DFT results

## Ir$_4$Hg$_3$Si (No. 139)
optB88-vdW results
formation energy from the elements: 0.43 eV/atom

## ScTaCoSi$_2$ (No. 12), under 8 GPa
DFT-HSE06 results
DOS near E$_F$ (about ±0.2 eV): 0.354 states/eV per atom

## Rh8Cu (I4/mmm)
r²SCAN+rVV10 results
formation energy from the elements: 0.06 eV/atom

## Li$_3$LaAs$_2$ (No. 164)
r²SCAN-L results
median optical transition energy: 3.404 eV

## Hg$_3$SbI$_3$ (No. 6)
DFT-HSE06 results
m$_e$*: 0.11 m₀

## cubic perovskite SrNbO$_3$, (111)-plane biaxial strain: -0.8%
DFT-PBEsol results
DOS near E$_F$ (about ±0.2 eV): 0.232 states/eV per atom
strain energy per atom: 1.450 meV atom⁻¹
average in-plane stress (tensile positive): -2.060 GPa

## UPtSb (P63/mmc)
DFT-r2SCAN results
remark: doubtful: this method may have relaxed the cell to another structure than the given one
softest optical mode frequency at q = 0 (negative if unstable): 66.64 cm-1

## MnP-type MoAs (No. 62), under uniaxial strain of +1.5% in the [010] direction, other dimensions fixed
DFT-PBEsol results
theoretical VBM–CBM gap: 0.00 eV

## NbW (Cmmm)
DFT-HSE06 results
DOS near E$_F$ (about ±0.4 eV): 0.637 states/eV per atom

## ordered CdS$_{0.25}$Se$_{0.5}$Te$_{0.25}$ (No. 115)
DFT-PBEsol results
B$_0$: 51 GPa

## Ag$_3$AsO$_3$ (No. 161)
DFT (LDA) results
remark: doubtful: it includes the strain energy of another functional's geometry
formation energy from the elements: -0.66 eV/atom

## PtMo$_2$Se$_2$Te$_4$ (No. 187), (0001)-plane biaxial strain: +1%
MS-PBEl results
DOS near E$_F$ (about ±0.2 eV): 0.354 states/eV per atom

## ordered CuBS$_{1.5}$Se$_{0.5}$ (No. 7), under uniaxial strain of +3% in the [100] direction, other dimensions fixed
DFT-r2SCAN results
median optical transition energy: 5.605 eV
strain energy per atom: 8.344 meV atom⁻¹
applied uniaxial stress (σ > 0 for tension): 6.042 GPa

## MnRh$_2$TeO$_8$ (No. 10)
DFT-HSE06 results
maximum local spin moment: 3.043 μ_B

## PtCu$_3$Al$_6$ (No. 156), (0001)-plane biaxial strain: +1.2%
DFT-r2SCAN results
DOS near E$_F$ (about ±0.2 eV): 0.263 states/eV per atom
strain energy per atom: 3.563 meV atom⁻¹
average in-plane stress (tensile positive): 3.159 GPa

## Hf$_3$Nb$_3$Ge$_2$Si (No. 189)
mBEEF results
formation energy from the elements: -0.50 eV/atom

## CuSnBi (R-3m), at 1.5 GPa
SevenNet-l3i5 (machine-learned potential) results
cell volume per atom: 24.3 A^3/atom

## EuMg$_5$ (No. 191)
DFT-r2SCAN results
softest optical mode frequency at q = 0 (negative if unstable): 52.49 cm-1

## ordered Hg$_{0.75}$Zn$_{0.25}$S (No. 38), at the lattice parameters of Hg$_3$ZnSe$_4$
DFT-PBEsol results
isotropic Poisson ratio (VRH): 0.241
longitudinal sound speed in the polycrystalline material: 3.063 km s⁻¹
isotropic aggregate V$_S$: 1.789 km s⁻¹
Debye temperature from elastic constants: 196.3 K

## RhNi$_7$ (No. 225), (001)-plane biaxial strain: -2.4%
DFT-r2SCAN results
cell volume per atom: 10.8 A^3/atom

## Mg$_2$Pt$_9$Ru (No. 123)
DFT-HSE06 results
B$_0$: 232 GPa

## Sr$_6$Ga$_2$O (No. 225)
MACE-MPA-0 (machine-learned potential) results
formation energy from the elements: -0.71 eV/atom

## BeZn$_4$Se$_2$Te$_3$ (No. 160)
DFT-PBEsol results
m$_e$*: 0.11 m₀

## ordered SnS$_{0.5}$Se$_{1.5}$, nanosheet
HSE06@PBE results
theoretical lowest direct bandgap: 1.629 eV